Q: What does r²SCAN give for cobalt metaborate (CoB$_{2}$O$_{4}$) (#7)?
A: The theoretical E$_{g}$^dir is 2.13 eV.

Q: What does GGA-PBE give for YSbO2S (P21/m)?
A: The E$_{form}$ is -2.10 eV per atom.

Q: What does r²SCAN+rVV10 give for cubic perovskite CsYbF3 (Pm-3m)?
A: The V/N is 19.0 Å^3/atom.

Task: estimate the r²SCAN result for EuAuSi (#109).
Answer: theoretical energy band gap 0.00 eV